Calculated properties

Compound, Symmetry, Theory, g(E_F) [per eV per atom]
Ag2AuTe3, Immm, r²SCAN, 0.47
Nb2NiS6, C2/m, r2SCAN+rVV10, 0.17